First-principles data

When the (10-12) surface of Hf2GaN in P63/mmc is calculated with r²SCAN, the surface energy is 1.9 J/m2.
When a (021)-oriented Sc5Al3 surface in C2/m is calculated with r²SCAN, the surface energy is 1.4 J/m2.
When a (001)-oriented In2GaAs3 surface in I-4m2 is calculated with r²SCAN, the surface energy is 0.8 J/m2.
We ran r²SCAN on a (113)-oriented TbCuAsH surface in P4/nmm and found that its surface energy is 1.1 J/m2.
We ran r²SCAN on a (115)-oriented Ta2Pd surface in Fmmm and found that its surface energy is 2.5 J/m2.
When a (14-50)-oriented HgTl6 surface in R-3 is calculated with r²SCAN, the surface energy is 0.3 J/m2.
When the (221) surface of VPd3 in Pm-3m is calculated with r²SCAN, the surface energy is 1.8 J/m2.
When a (01-15)-oriented Ho3S2 surface in R-3m is calculated with r²SCAN, the surface energy is 0.8 J/m2.